First-principles data

Calculations on Lu2MoO6 [C2/c] (gap: HSE06, wavelength: 589, thickness: 500) with r2SCAN with independent particles and HSE06's gap, at long wavelengths yield a long-wave refractive index by independent particles of 2.17 and a long-wave birefringence by independent particles of 0.111.